Computed values

When Mn at the Σ3 symmetric tilt boundary with (112) boundary plane and [1-10] tilt axis in fcc Ir (most stable site, one solute atom per 0.72 nm²) is calculated with DFT (r2SCAN), the nearest Ir neighbor distance of the Mn solute is 2.67 Å, the Bader charge of solute Mn is 1.00 e, the Hirshfeld magnetic moment on the Mn solute atom is 3.45 Bohr magnetons and the manganese solute atomic volume from Voronoi analysis is 14.1 Å3.